Simulation summary

La2CoSi (R3m), (11-20) surface, 4.0 Å film | hybrid DFT (HSE06) | work function 3.09 eV
Mn3Ge(0001) surface (P63/mmc, hexagonal), 6.2 Å thin film | DFT (PBEsol) (remark: doubtful) | mean distance to the nearest neighbour 2.462 Å | distance between the film's outermost nuclei 4.595 Å | shortest distance between two atoms 2.423 Å
FrZnAs (P-6m2), In substituting for Zn, 1 in 12 | DFT (r2SCAN) | lattice constant a 4.287 Å | lattice constant c 6.109 Å | mean distance from the doped site to its 3 nearest neighbours 2.619 Å | change in volume per atom 2.118 %
La2PTe(11-20) surface (R3m, rhombohedral), 12.7 Å thin film | r2SCAN+SOC (remark: doubtful: it includes the strain energy of another functional's geometry) | surface energy 0.97 J/m²
TiPdAl(10-10) surface (P63/mmc, hexagonal), 15.4 Å thin film | MS-B86bl | work function 4.73 eV
Sr2AsCl (R-3m, rhombohedral) | r2SCAN-L | hole mass (harmonic mean over directions) 0.745 m_e
Ga5P3As2 (Imm2) | DFT (PBEsol) | longitudinal speed of sound in a polycrystal 5.553 km/s | transverse speed of sound in a polycrystal 3.243 km/s | elastic Debye temperature 387.6 K
imiterite (Ag2HgS2), (010)-oriented surface, 11.8 Å thin film | r2SCAN+D3(BJ)-ATM | surface energy 0.63 J/m²